Computed values

## SiGe (F-43m) with Zn on 6.25% of the Si sites (1.5×10²¹ cm⁻³), ordered alloy, periodic array of neutral dopants, at the undoped r2SCAN lattice, no spin-orbit coupling
TASK on r2SCAN geometries results
remark: not checked against measurements
dopant scattering strength for holes 0.36 eV from the band edge at scattering vector 0.80 Å⁻¹, as rms matrix element times cell volume: 190 eV Å³